DFT results

## Zn-substituted GaAlAs₂ (P-4m2, 6.25% of Al atoms replaced, dopant density 6.8×10²⁰ cm⁻³), ordered alloy, periodic array of neutral dopants, at the undoped r2SCAN lattice, no spin-orbit coupling
HSE06 on r2SCAN geometries results
remark: not checked against measurements
energy of the conduction valley at Γ relative to the band edge (undoped host): 0.051 eV
change on doping in the energy of the conduction valley at Γ relative to the band edge: -0.004 eV
energy of the conduction valley at 0.94 of the way from Γ to M relative to the band edge (undoped host): 0.254 eV
change on doping in the energy of the conduction valley at 0.94 of the way from Γ to M relative to the band edge: 0.024 eV

## S-substituted GaAlAs₂ (P-4m2, 1.56% of As atoms replaced, dopant density 3.4×10²⁰ cm⁻³), ordered alloy, periodic array of neutral dopants, at the undoped r2SCAN lattice, no spin-orbit coupling
LAK on r2SCAN geometries results
remark: not checked against measurements
energy of the conduction valley at Γ relative to the band edge (undoped host): 0.144 eV
change on doping in the energy of the conduction valley at Γ relative to the band edge: -0.033 eV
energy of the conduction valley at 0.94 of the way from Γ to M relative to the band edge (undoped host): 0.248 eV
change on doping in the energy of the conduction valley at 0.94 of the way from Γ to M relative to the band edge: 0.031 eV